compound	symmetry	functional	result
AlO9V3	C2/c	r2SCAN+U	density 2.84 g/cm³; energy above competing phases 7 meV/atom
Ag3AuCu8O6 (20-3) surface	C2/m	r2SCAN+U	surface energy 0.54 J/m2
Fe9Ga2Ge3Te8	P-6m2	DFT (r2SCAN)	density 6.35 g/cm³; energy above competing phases 32 meV/atom; cohesive energy 3.66 eV/atom; states at Fermi level 0.36 per eV per atom
In2TiSe5	C2/m	DFT (r2SCAN)	net moment 0.00 μB/atom